{"formula": "TiMnCoPt", "sg": "Pmmm", "xc": "MACE-MPA-0 (machine-learned potential)", "polycrystalline shear modulus in the Voigt-Reuss-Hill approximation [GPa]": 87.40, "Young's modulus E in the Hill approximation [GPa]": 225.7, "ν_VRH": 0.291, "longitudinal acoustic velocity (polycrystalline average) [km/s]": 5.238, "transverse wave speed cT in a polycrystalline solid [km/s]": 2.842, "elastic-constant Debye temperature TD [K]": 394.7}
{"formula": "Sr₂Fe₃O₅", "sg": "Cmmm", "xc": "PET-OMat-S (machine-learned potential)", "polycrystalline shear modulus in the Voigt-Reuss-Hill approximation [GPa]": 41.44, "Young's modulus E in the Hill approximation [GPa]": 107.6, "ν_VRH": 0.298, "longitudinal acoustic velocity (polycrystalline average) [km/s]": 5.447, "transverse wave speed cT in a polycrystalline solid [km/s]": 2.923, "elastic-constant Debye temperature TD [K]": 398.8}
{"formula": "Mg₅Zr₄", "sg": "I4/mmm", "xc": "MACE-MPA-0 (machine-learned potential)", "polycrystalline shear modulus in the Voigt-Reuss-Hill approximation [GPa]": 27.72, "Young's modulus E in the Hill approximation [GPa]": 70.37, "c11 [GPa]": 84.77, "c12 [GPa]": 18.16, "c13 [GPa]": 46.07, "c33 [GPa]": 70.81}
{"formula": "Ag2ZnSiS2Te2", "sg": "C2", "xc": "PET-MAD-S 1.6 (machine-learned potential)", "polycrystalline shear modulus in the Voigt-Reuss-Hill approximation [GPa]": 16.45, "Young's modulus E in the Hill approximation [GPa]": 44.66, "maximum zone-centre vibrational frequency of the computational cell [cm^-1]": 458.2, "energy relative to the Fmm2 ordering [meV/atom]": -2.714, "ν_VRH": 0.357, "longitudinal acoustic velocity (polycrystalline average) [km/s]": 3.783}
{"formula": "Sc3TlC", "sg": "Pm-3m", "xc": "r²SCAN", "polycrystalline shear modulus in the Voigt-Reuss-Hill approximation [GPa]": 89.01, "Young's modulus E in the Hill approximation [GPa]": 208.0, "c11 [GPa]": 229.2, "c12 [GPa]": 42.09, "c44 [GPa]": 86.10, "ν_VRH": 0.168}
{"formula": "Cu₁₂Sn₃Sb", "sg": "Fmm2", "xc": "PET-MAD-S 1.6 (machine-learned potential)", "polycrystalline shear modulus in the Voigt-Reuss-Hill approximation [GPa]": 36.47, "Young's modulus E in the Hill approximation [GPa]": 98.33, "ν_VRH": 0.348, "longitudinal acoustic velocity (polycrystalline average) [km/s]": 4.149, "transverse wave speed cT in a polycrystalline solid [km/s]": 2.002, "elastic-constant Debye temperature TD [K]": 277.0}
{"formula": "Ni₃Ir₄", "sg": "I4/mmm", "xc": "MACE-MPA-0 (machine-learned potential)", "polycrystalline shear modulus in the Voigt-Reuss-Hill approximation [GPa]": 146.5, "Young's modulus E in the Hill approximation [GPa]": 379.7, "c11 [GPa]": 536.0, "c12 [GPa]": 178.8, "c13 [GPa]": 237.2, "c33 [GPa]": 417.1}
{"formula": "RhGe₄", "sg": "P3₁21", "xc": "PET-OMat-S (machine-learned potential)", "polycrystalline shear modulus in the Voigt-Reuss-Hill approximation [GPa]": 45.24, "Young's modulus E in the Hill approximation [GPa]": 116.8, "c11 [GPa]": 148.6, "c12 [GPa]": 76.32, "c13 [GPa]": 55.68, "c33 [GPa]": 166.0}